Simulation summary

With DFT (LDA), we obtain for cubic ZrS<sub>2</sub> (Fd-3m) a formation energy of -1.69 eV/atom. As measured, ZrS2 (hexagonal, P-3m1) has a formation enthalpy of -577.4 kJ/mol, or -1.995 eV/atom (298 K).